Calculated properties

- CuMn4Ti5 in P4/mmm: r2SCAN meta-GGA density ρ 6.32 g/cc, energy above the convex hull of competing phases 10 meV/atom, crystal binding energy relative to isolated atoms 4.14 eV/atom, N(E_F) 0.93 per eV per atom
- low-temperature Ir2LaSi2: DFT (PBEsol) magnetic moment per atom 0.0 μB/atom
- monoclinic fergusonite lutetium niobate: r2SCAN meta-GGA magnetic moment per atom 0.0 μB/atom
- CdAg2SiTe2Se2 in C2: HSE06 hybrid DFT calculated band gap E_g 1.6 eV
- MoSc2O6(10-10) slab in P321: band alignment in G0W0 (on r2SCAN's bands) G0W0 electron affinity of the most stable surface 5.34 eV
- NiNbB2(0 0 1) slab in Pnma, non-spin-polarized: r2SCAN meta-GGA surface energy σ 2.9 J/m2
- Zr8SnSi7 in P-1: r2SCAN meta-GGA cell volume per atom 18 Å³/atom
- SrPt7(SO4)8 in P-1, (010) surface: r2SCAN meta-GGA surface energy σ 0.5 J/m2
- Hf2Pt3 in I4/mmm, (114) surface: r2SCAN+rVV10 surface energy σ 2.2 J/m2
- ordered Hf0.5Zr0.5C in P4/mmm: r2SCAN+rVV10 ΔE_f -1.1 eV/atom
- Cu4NaSb2 in C2/m, non-spin-polarized: r2SCAN meta-GGA cell volume per atom 19 Å³/atom
- SnZrO4(1 1 1) slab in P2/c: G0W0@r2SCAN, with the vacuum from r2SCAN (remark: about 0.4 eV less on a face of like energy) G0W0 ionization potential of the most stable surface 8.83 eV, G0W0 electron affinity of the most stable surface 3.13 eV
- Pb3Ge(1 1 1) slab in P-4m2: r2SCAN+rVV10 (remark: perhaps lowered by a distortion) surface energy σ 0.4 J/m2
- Sn6CoSc2(0 4 1) slab in Cmmm, non-spin-polarized: r2SCAN meta-GGA electron work function 4.1 eV
- Ru3TiO8 in Immm: r2SCAN meta-GGA cell volume per atom 11 Å³/atom
- Hf2O in Pnnm: r2SCAN meta-GGA bulk modulus K 183 GPa
- IrNiO4 in P2/c: r2SCAN meta-GGA density ρ 8.76 g/cc, energy above the convex hull of competing phases 50 meV/atom, crystal binding energy relative to isolated atoms 4.77 eV/atom, N(E_F) 0.22 per eV per atom
- ZnPd2Nb in P4/mmm: r2SCAN meta-GGA cell volume per atom 15 Å³/atom
- Cu4Mg8Y(0 0 1) slab in I4/mmm: r2SCAN meta-GGA surface energy σ 1.1 J/m2
- V3BiSr2O11 in P-1: HSE06 hybrid DFT calculated band gap E_g 4.0 eV
- SnCuAgTe3 in Cc: r2SCAN+rVV10 density ρ 6.12 g/cc, energy above the convex hull of competing phases 30 meV/atom, crystal binding energy relative to isolated atoms 3.18 eV/atom
- Ni9Mg2La in R-3m: r2SCAN meta-GGA ΔE_f -0.2 eV/atom
- Sc3TlN2 in P6_3/mmc: r2SCAN+rVV10 ΔE_f -1.7 eV/atom
- CaTiB2O6 in R-3, neutral oxygen vacancy: HSE06 hybrid DFT M_tot(with vacancy) − M_tot(pristine) 0.00 μ_B